compound  space group  functional  bulk modulus B0 [GPa]
GaAl3P3Sb  R3m  hybrid DFT (HSE06)  79
V2ZrCo3  P4/mmm  DFT (PBEsol)  198
Hg2Zn3S2Se3  Imm2  PET-OMat-S (machine-learned potential)  53
Cd2Nb2O7  C2/m  MACE-MPA-0 (machine-learned potential)  71
Fe8Pd3Pt2Ni3  Amm2  SevenNet-0 (machine-learned potential)  118
MgNb2C  R3m  DFT (PBEsol)  129
Hf2MnIr2NiAl2  P-4m2  DFT (r2SCAN)  206
ScAgLi2  Fm-3m  SevenNet-l3i5 (machine-learned potential)  45
Ta2Nb4FeIr  Pm  MACE-MPA-0 (machine-learned potential)  207
Fe4Pd4Ni  I4/mmm  EAM (force field)  169
Sr4SeTe3  Cmmm  DFT (r2SCAN)  37
CrRu  Pm-3m  DFT (r2SCAN)  215